V2AlC (vanadium aluminum carbide) [P6_3/mmc], Mg diffusion via vacancies, substitutional on the Al site, paired with V_Al
functional: r2SCAN
remark: not checked against measurements
impurity–vacancy binding energy (positive if attractive): -0.05 eV